Simulation summary

formula; space group; system; functional; remark; result; experiment
ScSbTe(1 0 0) surface; I4/mmm; 6.2 Å thick; r²SCAN; -; "average nearest-neighbor distance 2.918 Å; vertical distance between the film's topmost and bottommost nuclei 4.786 Å; minimum interatomic distance 2.836 Å"; -
IrCo2Cu2Al5; C2/m; silicon atom occupying an aluminum lattice site (next to 3 Al, 3 Co, 3 Cu and 2 Ir), 1 out of 15; r²SCAN+SOC; -; energy of substitution -0.03 eV; -
body-centered tetragonal In; -; -; r²SCAN; -; "cell length a 3.214 Å; c-axis length 5.082 Å; density 7.263 g/cm3; average nearest-neighbor distance 3.214 Å; average nearest-neighbor distance around In (CN = 12) 3.344 Å"; a = 3.252, c = 4.946 Å (tetragonal, 299 K), density 7.31 g/cm³ (distorted ccp)
YRh2B2C(1 0 0) surface; I4/mmm; 5.6 Å thick; r²SCAN; -; density of electronic states g(E) within roughly 0.2 eV on either side of the Fermi level 0.342 states/eV per atom; -
Pb2SnSTeSe; Cm; -; GGA-PBEsol; -; "density 7.514 g/cm3; average nearest-neighbor distance 2.946 Å; cell length a 22.34 Å; b-axis length 4.309 Å; c-axis length 7.519 Å; conventional-cell β 109.5 °"; -
LaAc; P4/mmm; -; GGA-PBEsol; doubtful: the cell and its end members may not have kept one structure; enthalpy of mixing ΔH_mix with respect to pure Fm-3m actinium and Fm-3m lanthanum 8.360 meV/atom; -
Ca6SeTe5; C2/m; iodine atom occupying a tellurium lattice site (site 1 of 3), 1 out of 20; r²SCAN; doubtful; energy of substitution 0.81 eV; -
Si5CGe4; P1; arsenic atom occupying a germanium lattice site (site 4 of 4), 1 out of 12; r²SCAN; -; density of electronic states g(E) within roughly 0.4 eV on either side of the Fermi level 0.094 states/eV per atom; -
Ti2PtPd; Cmmm; neutral oxygen in an interstitial position, supercell of 32 atoms; r²SCAN; -; density of electronic states g(E) within roughly 0.4 eV on either side of the Fermi level 0.995 states/eV per atom; -
BaPtZn3(0 1 0) surface; Cmc21; 12.0 Å thick; PET-OMAD-S (machine-learned potential); -; surface energy per unit area 0.55 J m-2; -
Ag2HgSiS4; I-42m; antimony atom occupying a mercury lattice site, 1 out of 4; TASK; doubtful: the moment doesn't fit the electron count, so bands are partly filled on this k-mesh; "total spin magnetic moment of the cell 0.753 μB; highest spin magnetic moment among all atomic sites 0.269 μB"; -
Ga2NP; Cm; -; LDA; doubtful: it includes the strain energy of another functional's geometry; formation energy -0.31 eV atom⁻¹; -
Pt4MgGa5; Cm; -; r²SCAN; -; "density 11.58 g/cm3; average nearest-neighbor distance 2.554 Å; cell length a 12.95 Å; b-axis length 4.229 Å; c-axis length 7.316 Å; conventional-cell β 124.4 °"; -
TaW2Mo; Fm-3m; (110) surface, 4.5 Å film; r²SCAN+SOC; -; density of electronic states g(E) within roughly 0.2 eV on either side of the Fermi level 0.868 states/eV per atom; -
Nb2Cu; -; (001) film, about 9 Å thick; HISS; -; computed band gap 0.00 eV; -
Be2Ge2PAs3; C2; lead atom occupying a germanium lattice site, 1 out of 8; BLYP; -; "computed width of the largest electronic gap close to EF 0.572 eV; computed HOMO-LUMO gap 0.572 eV"; -
Cd3HgZn2S6; P3m1; tellurium atom occupying a sulfur lattice site (site 5 of 6), 1 out of 18; LDA; -; "computed width of the largest electronic gap close to EF 0.563 eV; computed HOMO-LUMO gap 0.563 eV"; -
FePd2Ni5(1 0 0) surface; I4/mmm; 5.5 Å thick; HSE12s; -; computed band gap 0.00 eV; -
TaPt3S4Se4; P3m1; neutral vacant selenium site (site 4 of 4), supercell of 36 atoms; HSE06+D3(BJ); -; density of electronic states g(E) within roughly 0.4 eV on either side of the Fermi level 0.258 states/eV per atom; -
Cu2ZnGeTe4; I-42m; In substituting for Ge, 1 in 4; HSE; doubtful: it includes the strain energy of another functional's geometry; energy of substitution -0.52 eV; -
PbTe2; I4/mcm; phosphorus atom occupying a tellurium lattice site, 1 out of 16; rSCAN; doubtful: it includes the strain energy of another functional's geometry; energy of substitution 0.94 eV; -
NH4At; P-43m; (110) surface, 6.2 Å film; PET-MAD-S 1.6 (machine-learned potential); -; surface energy per unit area 0.13 J m-2; -
TaMo3(1 0 0) surface; C2/m; 4.7 Å thick; GGA-PBEsol; -; work function 4.06 eV; -
Tl2CdGeS4; I-42m; -; LDA; -; computed band gap 0.80 eV; -
U2Ir2Sn(1 0 0) surface; P4/mbm; 7.6 Å thick; BEEF-vdW; -; computed band gap 0.00 eV; -
Sc3Ir2In3; P-62m; -; GGA-PBEsol; -; formation energy -0.67 eV atom⁻¹; -
Ti6CSb2; Fm-3m; -; GGA-PBEsol; -; formation energy -0.56 eV atom⁻¹; -
BaVS3; -; (110)-oriented slab, roughly 11 Å in thickness, outermost S sites occupied by Te; HSE; -; highest spin magnetic moment among all atomic sites 1.333 μB; -
delafossite AgInO2; -; arsenic atom occupying an indium lattice site, 1 out of 7; LDA; doubtful: it includes the strain energy of another functional's geometry; energy of substitution 1.88 eV; -
Sc4Pt2NiZn; R-3m; zirconium atom occupying a scandium lattice site (14-fold site), 1 out of 16; GGA-PBEsol; -; density of electronic states g(E) within roughly 0.4 eV on either side of the Fermi level 0.721 states/eV per atom; -
Ti4Ru5Sn(1 1 0) surface; P4/mmm; 4.3 Å thick; r²SCAN; -; surface energy per unit area 2.24 J m-2; -
HgGaSbTe; R3m; selenium atom occupying a tellurium lattice site, 25% Se-doped; HSE; -; "computed width of the largest electronic gap close to EF 0.253 eV; computed HOMO-LUMO gap 0.253 eV"; -